Simulation summary

ωB97X-D3(BJ) predicts that gaseous Mo(OH)ClF4 has a dipole moment of 3.25 D.
r2SCAN predicts that a nearest-neighbor C$_\text{i}$–O$_\text{i}$ pair in 4H-SiC (4H polytype, 0 charge state, C site with 4 Si neighbors at 1.88–1.90 Å) has a Bader charge of C (one atom 1.0 Å from the defect's centre) of -0.94 e, a Bader charge of C (one atom 1.1 Å from the defect's centre) of -1.23 e, a Bader charge of Si (one atom 1.3 Å from the defect's centre) of 2.86 e, a Bader charge of Si (one atom 2.3 Å from the defect's centre) of 2.75 e, a Bader charge of C (one atom 2.6 Å from the defect's centre, the lower in value of 2 sorts there) of -2.79 e and a Bader charge of C (one atom 2.6 Å from the defect's centre, the higher in value of 2 sorts there) of -2.06 e.
PBEsol + Boltzmann transport with a constant mean free path gives Al$_{2}$Ca$_{3}$Ge$_{2}$ (Immm) (r2SCAN-relaxed structure, a < b < c) (remark: not checked against measurements) a transverse orbital magnetoresistance Δρ/ρ (averaged over three axes, with field times mean free path at 100 T nm) of 0.88 %, a transverse orbital magnetoresistance Δρ/ρ (averaged over three axes, with field times mean free path at 1000 T nm) of 32 %, a longitudinal orbital magnetoresistance Δρ/ρ (averaged over three axes, with field times mean free path at 100 T nm) of 0.57 % and a longitudinal orbital magnetoresistance Δρ/ρ (averaged over three axes, with field times mean free path at 1000 T nm) of 17 %.
ωB97M-V/SMD//B3LYP-D4 gives the aqueous cleavage of the Si-O bond of Si(CH3)2F-OSiH3 (a cluster model of a low-k organosilicate) by OH⁻ (3 further explicit waters, etchant at 1 mol/L, associative path) (remark: this method missed its lab check; the change with temperature is unreliable) a Gibbs energy barrier at 80 °C (largest rise from the reactants or any minimum reached first) of 59.8 kJ/mol and a log10 of the Eyring rate per bond in s⁻¹ (80 °C, 1 mol/L of etchant) of 4.0.
LC-ωPBE-D3(BJ)/SMD//B3LYP-D4 predicts that the aqueous cleavage of the Si-O bond of Si(CH3)-O at a corner of the cage Si4O6, whose other corners bear H (a cluster model of a low-k organosilicate) by OH⁻ (microsolvated by 3 extra waters, 1 mol/L etchant, direct reaction without forming an adduct, not the most favorable path found) (remark: this method missed its lab check) has a Gibbs energy barrier at 25 °C (largest rise from the reactants or any minimum reached first) of 71.8 kJ/mol.
PBEsol predicts that polar orthorhombic (Pca21) ZrO2 with Zn on 3.12% of the cation sites and compensating vacancies on 1.56% of the O sites (stress-free, one quasi-random Zr31ZnO63 cell, uniform polarization reversal with the polar and spacer layers swapping roles) (remark: not checked against measurements) has a switching barrier of 37.3 meV per formula unit, an energy of the reversed state relative to the start, with the dopants left in place of 19.1 meV per formula unit and a spontaneous polarization (half the charge switched along c) of 49.9 μC/cm².
r2SCAN+rVV10 gives a single Ru adatom on free-standing pristine monolayer h-BN under 6% biaxial tensile strain (remark: not checked against measurements) a barrier to pass through the sheet from where it lands of 3.16 eV.
PBEsol predicts that PdMg$_{3}$ (P6$_{3}$/mmc) (r2SCAN-optimized geometry) has a ballistic conductance per area (across the (0001) plane) of 0.793 ×10¹⁵ S/m², a ballistic conductance per area (across the (10-10) plane) of 0.744 ×10¹⁵ S/m², a ballistic conductance per area (across the (11-20) plane) of 0.725 ×10¹⁵ S/m² and a ballistic conductance per area (across the (10-11) plane) of 0.778 ×10¹⁵ S/m².
LAK + Boltzmann transport with a constant relaxation time gives Ru$_{2}$LaGe$_{2}$ (I4/mmm) (r2SCAN-optimized geometry) (remark: the same calculation in r2SCAN missed its lab check on Hall coefficients for a constant mean free path; so anisotropic that a polycrystal's value can lie far from the mean) an ordinary weak-field Hall coefficient at 295 K (negative if electron-like) (field along a) of 3.77 ×10⁻¹⁰ m³/C, an ordinary weak-field Hall coefficient at 295 K (negative if electron-like) (field along c) of 3.29 ×10⁻¹⁰ m³/C and an ordinary weak-field Hall coefficient at 295 K (negative if electron-like) (averaged over directions) of 3.61 ×10⁻¹⁰ m³/C.
r2SCAN+rVV10 gives a short-circuited Pd(001)/PbTiO$_{3}$(001)/Pd(001) capacitor with a tetragonal P4mm film (16 cation planes thick, ending in TiO2 below and PbO above, fcc Pd strained to fit the film, abrupt single-domain model, polarized toward the top interface) (remark: not checked against measurements) an out-of-plane polarization in the film's middle as a share of the bulk's of 93 %.
ωB97M-V//ωB97X-D3(BJ) predicts that the gas-phase ion-pair formation e⁻ + RuCpH(CO)2 → RuCpH(CO)⁻ + CO⁺ + e⁻ (remark: not checked against measurements) has a thermochemical threshold energy at 0 K of 15.12 eV.
r2SCAN with semicore states predicts that a Ga atom (bonded to 5 O at 1.84 to 2.24 Å) in amorphous In-Ga-Zn oxide (In:Ga:Zn = 2:2:1) (defect-free, quenched sample 6) (remark: such values missed their lab check; a learned potential made the glass) has a quadrupole coupling C_Q of ⁷¹Ga of 17.4 MHz.
HSE06-D3//r2SCAN+rVV10 gives O3 adsorbed on bare Ge(100), with buckled dimers (p(2×2)) (coverage 0.78 per nm², reacted: split into O (on Ge) and O2 (on Ge), 1 O-O bond opened) (remark: the same calculation in r2SCAN+rVV10 missed its lab check; other products may be lower) a reactive adsorption energy from the gas (negative if exothermic) of -6.22 eV.
LAK with a full core hole on r2SCAN geometries predicts that an O atom (neighbours In at 2.07 Å (which has 6 O), In at 2.10 Å (5 O), In at 2.18 Å (5 O)) in amorphous InGaZnO4 (cooled at 3 K/ps) (defect-free, quenched sample 2, 1 eV broadening, energy scale calibrated to ZnO's measured peak) (remark: not checked against measurements; a learned potential made the glass) has a peak cross-section of the O K-edge absorption (1st of 2 peaks) of 1.07 Mb and a peak cross-section of the O K-edge absorption (2nd of 2 peaks) of 0.81 Mb.
ωB97M-V/SMD//B3LYP-D4 gives the second transition state in the aqueous oxidation of the Si-Ge bond of Si(OSiH3)3-GeH3 (a cluster model of SiGe under its native oxide) by HO2⁻ (3 further explicit waters, etchant at 1 mol/L, multistep oxidation; at this point: Ge-O forms, Si-Ge breaks, O-O breaks and H transfer) a Si-Ge Wiberg bond order (bond to the leaving group) of 0.59, an intrinsic atomic orbital charge on the central Si of 1.64 e and an intrinsic atomic orbital charge on the leaving Ge of 0.15 e.
ωB97M-V/SMD//B3LYP-D4 gives the splitting of the silicon–hydrogen bond of Si(GeH$_{3}$)(OH)$_{2}$–H (a cluster mimicking SiGe) by the HF$_{2}$⁻ anion in water (3 extra explicit H2O, [etchant] = 1 M, associative pathway) (remark: this method missed its lab check) a Gibbs energy barrier at 25 °C (largest rise from the reactants or any minimum reached first) of 54.2 kJ/mol, a log10 of the Eyring rate per bond in s⁻¹ (25 °C, 1 mol/L of etchant) of 3.3 and a log10 of the second-order Eyring rate constant per bond in L mol⁻¹ s⁻¹ (25 °C, dilute limit) of 3.3.